Compound & System & Method & Remark & Solute–vacancy binding energy for an adjacent Ta vacancy (positive = attraction) [eV] \\
\hline
Bi on Ta's site in amorphous Ta75Si25 & mean over sites & r2SCAN & not checked against measurements; a learned potential made the glass; only 2 sites gave a value; sites were chosen for an easy hop of the host's atom & 0.66 \\
Ge atom occupying an Ta site in amorphous Ta$_{4}$N & averaged over sites & PBEsol on r2SCAN geometries & not checked against measurements; a learned potential made the glass; some hops don't start from their lowest state; some hops differ from the host atom's; sites were chosen for an easy hop of the host's atom & 0.03 \\
In on Ta's site in amorphous Ta50Si20N30 & mean over sites & r2SCAN & not checked against measurements; a learned potential made the glass; sites were chosen for an easy hop of the host's atom & 0.57 \\